At the r2SCAN meta-GGA level, AlB2-type magnesium diboride shows a magnetic moment per atom of 0.0 μB per atom.

According to r2SCAN meta-GGA, Ag₃Al (Fm-3m, No. 225) has a magnetic moment per atom of 0.0 μB per atom.

According to r2SCAN meta-GGA, Ba₃FeTa₂O₉ (P-3m1, No. 164) has a magnetic moment per atom of 0.0 μB per atom.

At the r2SCAN+rVV10 level, CsZnBr₃ (C2/m, No. 12) shows a magnetic moment per atom of 0.0 μB per atom.